| Compound | Case | Method | Remark | Result |
|---|---|---|---|---|
| single N atom inserted into amorphous Ru70Ta30 | averaged over supercells, no ZPE correction | PBEsol on rescaled r2SCAN geometries | not checked against measurements; the glass itself settled at a site, which makes this unsure; a most stable site has a host atom moved to another place, and a lower one may have been missed; a learned potential made the glass | solution energy per atom at the most stable site relative to N2 gas -1.28 eV |
| single N atom inserted into amorphous Ru37Ta37N26 | in one cell, at the most stable site, with nearby atoms Ta 2.05, Ta 2.05, Ta 2.09, Ru 2.17 Å away, without zero-point energy | PBEsol on rescaled r2SCAN geometries | not checked against measurements; a learned potential made the glass | solution energy per atom at the most stable site relative to N2 gas -1.54 eV |
| single Cl atom inserted into amorphous Ti42C17N41 | in one cell, at the most stable site, with nearby atoms Ti 2.38, Ti 2.42, N 2.64, Ti 2.98 Å away, without zero-point energy | r2SCAN | not checked against measurements; a learned potential made the glass | solution energy per atom at the most stable site relative to Cl2 gas -1.67 eV |
| single C atom inserted into amorphous W4N | one supercell, lowest-energy site, neighbors W 2.05, W 2.06, W 2.15, W 2.17, W 2.31, W 2.36 Å, no zero-point energy | r2SCAN | not checked against measurements; the glass itself settled at a site, which makes this unsure; a cell of the glass isn't fully settled; a most stable site has a host atom moved to another place, and a lower one may have been missed; a learned potential made the glass | per-atom solution energy at the ground-state site, relative to diamond -0.69 eV |
| an extra Cl atom in amorphous W4N | in one cell, at the most stable site, with nearby atoms W 2.39, W 2.43, W 2.53, W 2.54, W 2.55, W 2.61, W 2.95 Å away, without zero-point energy | RPBE on rescaled r2SCAN geometries | not checked against measurements; a most stable site has a host atom moved to another place, and a lower one may have been missed; a learned potential made the glass | solution energy per atom at the most stable site relative to Cl2 gas 1.37 eV |
| single O atom inserted into amorphous Ru50Ti50 | averaged over supercells, no ZPE correction | PBEsol on rescaled r2SCAN geometries | not checked against measurements; a learned potential made the glass | dissolution energy per atom from gaseous triplet O2 at the most stable site -4.28 eV |
| single Cl atom inserted into amorphous Ta4N | single model, ground-state site, Ta neighbours (2.43, 2.46, 2.68, 2.76, 2.78 Å), ZPE not included | RPBE on rescaled r2SCAN geometries | not checked against measurements; a most stable site has a host atom moved to another place, and a lower one may have been missed; a learned potential made the glass | solution energy per atom at the most stable site relative to Cl2 gas 0.00 eV |
| single F atom inserted into amorphous Cu50Ta50 | single cell, lowest-energy site, Ta neighbors at 2.14, 2.17, 2.24 and 2.53 Å, no ZPE | r2SCAN | not checked against measurements; a learned potential made the glass | solution energy per atom at the most stable site relative to F2 gas -2.30 eV |
| single Ar atom inserted into amorphous Ta36Si14N50 | in one cell, at the most stable site, with nearby atoms N 2.55, N 2.57, N 2.80, N 2.81, Si 2.82, N 2.85, Si 2.89, Ta 3.05, Ta 3.14, Ta 3.25, Ta 3.41, Ta 3.55, Ta 3.74, Ta 3.88 Å away, without zero-point energy | r2SCAN | not checked against measurements; a learned potential made the glass | E_sol per atom at the most stable site, Ar gas reference 3.21 eV |